Calculated properties

KYPt2Bi2 in Pmm2 | DFT-PBE | density of states within about 0.2 eV of the Fermi level 0.304 states/eV per atom